HgCP2 (P21/c)
functional: r²SCAN+rVV10
lattice constant a: 6.073 Å
lattice constant b: 7.490 Å
lattice constant c: 7.992 Å
density: 5.045 g/cm³
mean distance to the nearest neighbour: 1.834 Å
β of the conventional cell: 96.16 °

Al5P2As2Bi (R3m), (0001) in-plane biaxial strain of -1%
functional: r²SCAN
lattice constant a: 4.001 Å
lattice constant c: 50.08 Å
density: 3.987 g/cm³
mean distance to the nearest neighbour: 2.429 Å
shortest distance from Al to its first shell of neighbours: 2.363 Å
longest distance from Al to its first shell of neighbours: 2.716 Å

Zn2Mg3O5 (R-3m), (0001) in-plane biaxial strain of -1.6%
functional: r²SCAN
lattice constant a: 2.946 Å
lattice constant c: 36.85 Å
density: 5.103 g/cm³
mean distance to the nearest neighbour: 2.087 Å
shortest distance from O to its first shell of neighbours: 2.075 Å
longest distance from O to its first shell of neighbours: 2.125 Å

AlBN2 (Pm), (100) in-plane biaxial strain of +0.75%
functional: r²SCAN+rVV10
lattice constant a: 3.123 Å
lattice constant b: 2.803 Å
lattice constant c: 4.457 Å
density: 2.871 g/cm³
mean distance to the nearest neighbour: 1.531 Å
shortest distance from N to its first shell of neighbours: 1.368 Å

TiCs2F4Cl2 (C2/m), (001) in-plane biaxial strain of -1.6%
functional: PBEsol
lattice constant a: 11.07 Å
lattice constant b: 6.743 Å
density: 3.262 g/cm³
mean distance to the nearest neighbour: 2.242 Å
shortest distance from F to its first shell of neighbours: 1.854 Å
longest distance from F to its first shell of neighbours: 1.854 Å

NbTaAs2P2 (P1)
functional: r²SCAN
lattice constant a: 3.356 Å
lattice constant b: 4.864 Å
lattice constant c: 6.935 Å
density: 7.875 g/cm³
mean distance to the nearest neighbour: 2.521 Å
mean distance from As to its 6 nearest neighbours: 2.688 Å

ZrLa2CaO6 (R-3)
functional: PBEsol
lattice constant a: 5.955 Å
lattice constant c: 14.31 Å
density: 5.727 g/cm³
mean distance to the nearest neighbour: 2.162 Å

SrH2PbO2BrCl (Cm), +3% uniaxial deformation along [100]
functional: r²SCAN
lattice constant a: 11.79 Å
lattice constant b: 4.002 Å
lattice constant c: 7.275 Å
density: 4.840 g/cm³
mean distance to the nearest neighbour: 1.782 Å
shortest distance from Sr to its first shell of neighbours: 2.486 Å

MoSrF6 (C2/m), (100) in-plane biaxial strain of +0.75%
functional: PBEsol
lattice constant a: 6.751 Å
lattice constant b: 6.618 Å
lattice constant c: 5.494 Å
density: 4.274 g/cm³
mean distance to the nearest neighbour: 2.019 Å
shortest distance from F to its first shell of neighbours: 1.920 Å

ZnCdTe2 (Pmm2)
functional: r²SCAN
lattice constant a: 4.462 Å
lattice constant b: 4.462 Å
lattice constant c: 19.16 Å
density: 5.655 g/cm³
mean distance to the nearest neighbour: 2.719 Å

HgPb2S2Se (P1)
functional: r²SCAN
lattice constant a: 4.285 Å
lattice constant b: 4.498 Å
lattice constant c: 9.075 Å
density: 7.636 g/cm³
mean distance to the nearest neighbour: 2.664 Å
mean distance from Hg to its 4 nearest neighbours: 2.645 Å

In3NAs2 (P3m1)
functional: r²SCAN
lattice constant a: 4.052 Å
lattice constant c: 10.07 Å
density: 5.894 g/cm³
mean distance to the nearest neighbour: 2.405 Å
shortest distance from In to its first shell of neighbours: 2.163 Å
longest distance from In to its first shell of neighbours: 2.641 Å